First-principles data

r²SCAN gives Ag$_{3}$Zn$_{2}$In$_{2}$ in P$\bar{1}$ a colour parameter L* of 90, a CIELAB a* of 1, a CIELAB b* (+ yellow, − blue) of -1 and a C* of 2.
r²SCAN gives Zr$_{2}$FeRh in P4/mmm a colour parameter L* of 76, a CIELAB a* of 1, a CIELAB b* (+ yellow, − blue) of 2 and a C* of 2.
r²SCAN gives Sr$_{2}$Ga$_{7}$Si in P$\bar{4}$m2 a colour parameter L* of 81, a CIELAB a* of 1, a CIELAB b* (+ yellow, − blue) of -2 and a C* of 3.
r²SCAN predicts that CuTi$_{4}$S$_{8}$ in F$\bar{4}$3m has a colour parameter L* of 66, a CIELAB a* of -8, a CIELAB b* (+ yellow, − blue) of 9 and a C* of 12.
r²SCAN gives Mg$_{5}$Tl$_{2}$ in Ibam a colour parameter L* of 91, a CIELAB a* of 0.00, a CIELAB b* (+ yellow, − blue) of 1 and a C* of 1.
r²SCAN predicts that ZrIrPtCu in Pmmm has a colour parameter L* of 82, a CIELAB a* of 0.00, a CIELAB b* (+ yellow, − blue) of -1 and a C* of 1.
r²SCAN predicts that Ni$_{2}$B (dinickel boride) in C2/m has a colour parameter L* of 79, a CIELAB a* of 1, a CIELAB b* (+ yellow, − blue) of 6 and a C* of 6.
r²SCAN predicts that YScNiRu in F-43m has a colour parameter L* of 72, a CIELAB a* of 6, a CIELAB b* (+ yellow, − blue) of 2 and a C* of 6.